DFT (PBEsol) run on SrCu2S2 (I4/mmm) finished: volume = 17.2 Å³ per atom
DFT-LDA run on BaMgAu2In2 (P-3m1) finished: lowest optical phonon at the zone centre (negative if imaginary) = 39.71 cm⁻¹
r2SCAN-L run on Al4P3Bi (R3m) finished: energy of formation = -0.45 eV per atom
DFT-LDA run on K3InI4 (I4/mmm), uniaxial ε_[100] = +3%, ε⊥ = 0 finished: theoretical band gap = 2.25 eV
hybrid DFT (HSE06) run on ScCu2Al3 (P6/mmm) finished: volume = 15.8 Å³ per atom
DFT (PBEsol) run on InAlGa2Sb4 (I-4) finished: longitudinal speed of sound in a polycrystal = 4.046 km/s, transverse speed of sound in a polycrystal = 2.285 km/s, elastic Debye temperature = 243.2 K
RPA@r2SCAN run on AuSb (I4/mmm) finished: energy of formation = 0.03 eV per atom
HSE06+D3(BJ) run on Al2B (P-3m1) finished: theoretical band gap = 0.00 eV
DFT (PBEsol) run on Na8Se3O (Pm-3m) (remark: doubtful) finished: hole mass (harmonic mean over directions) = 1.293 m_e
DFT (PBEsol) run on K2YO6Cl (Fm-3m) finished: longitudinal speed of sound in a polycrystal = 7.625 km/s, transverse speed of sound in a polycrystal = 4.542 km/s, elastic Debye temperature = 655.4 K
hybrid DFT (HSE06) run on ScGa2AlN4 (P3m1), -1.5% equibiaxial strain in (0001) finished: theoretical band gap = 3.80 eV
MACE-MPA-0 (machine-learned potential) run on Sc2AuO2 (I4/mmm) (remark: doubtful: it relaxed to a cell whose proportions differ from the given one's by over 8%) finished: bulk modulus = 75 GPa
DFT (PBEsol) run on BeZn2S3 (P3m1) finished: lowest optical phonon at the zone centre (negative if imaginary) = 65.58 cm⁻¹, mean electronic relative permittivity = 5.829, long-wavelength refractive index (mean over directions) = 2.414, birefringence (extraordinary less ordinary index) = 0.025
DFT (r2SCAN) run on CuBiOTe (P4/nmm), +0.75% strain applied along the [100] axis finished: lowest optical phonon at the zone centre (negative if imaginary) = 26.22 cm⁻¹
DFT (PBEsol) run on BaFe2SbAs (I4mm) finished: density = 7.194 g/cm³, mean distance to the nearest neighbour = 2.539 Å, lattice constant a = 4.016 Å, lattice constant c = 12.76 Å, mean distance from the Fe site to its 8 nearest neighbours = 2.608 Å
DFT (PBEsol) run on InPO4 (F-43m) finished: energy of formation = -1.91 eV per atom
DFT-LDA run on Sc2AsSe (P4/mmm) finished: energy of formation = -1.65 eV per atom
DFT-LDA run on Hf4InGa (C2/m) finished: density of states within about 0.2 eV of the Fermi level = 0.622 states/eV per atom
AM05 run on YSnSb2 (P4/mmm) finished: density of states within about 0.4 eV of the Fermi level = 0.508 states/eV per atom
DFT (r2SCAN) run on RuAl3 (Pm-3n) finished: volume = 14.4 Å³ per atom
DFT (PBEsol) run on PdP2S6 (Pmna) finished: static permittivity = 10.2
DFT (PBEsol) run on LiO2 (Immm) finished: theoretical band gap = 0.00 eV
evGW0@PBEsol run on RbYSSe (R3m) finished: theoretical smallest direct gap = 4.343 eV
mBJ run on Re2As3P5 (P1) finished: theoretical band gap = 0.26 eV
WC run on Y6SnGeC2 (Fm-3m) finished: volume = 22.1 Å³ per atom
PET-OMat-S (machine-learned potential) run on NaKHgTe (F-43m) (remark: without LO-TO splitting) finished: top optical phonon = 126 cm⁻¹
DFT (PBEsol) run on BaAgZn2Ga (Imm2) (remark: without LO-TO splitting) finished: top optical phonon = 177 cm⁻¹
RPA@r2SCAN run on InBiO4 (Cmmm) finished: energy of formation = -1.29 eV per atom
TM run on SnPtS2Se2 (C2) finished: theoretical band gap = 0.00 eV
vdW-DF-C09 run on Ir3Rh (P4/mmm) finished: volume = 14.0 Å³ per atom
DFT (PBEsol) run on Mg2Cd2ZnS5 (I-4m2) finished: elastic constant C13 = 55.14 GPa, elastic constant C33 = 78.12 GPa, elastic constant C44 = 28.12 GPa, Poisson's ratio (Hill average) = 0.357, longitudinal speed of sound in a polycrystal = 4.937 km/s, transverse speed of sound in a polycrystal = 2.328 km/s
DFT (r2SCAN) run on Ca2IrInN (P4/mmm) finished: volume = 19.8 Å³ per atom